Q: What does r2SCAN+rVV10 give for BaCl8Sr3 in I4/mmm?
A: The mean Bader basin volume (Ba) is 25.7 Å³, the mean Bader basin volume (Sr) is 18.8 Å³ and the mean Bader basin volume (Cl) is 32.1 Å³.